Computed values

BEEF-vdW predicts that red bronze KMo3O9 has a spin moment of Mo of 0.00 μB.
LDA gives dimolybdenum nitride [No. 141] a spin moment of Mo of 0.00 μB.
r2SCAN gives molybdenum pentafluoride [No. 12] a spin moment of Mo of 0.49 μB.
vdW-DF3-opt2 gives Ir3Ge7-type molybdenum antimonide a spin moment of Mo of 0.00 μB.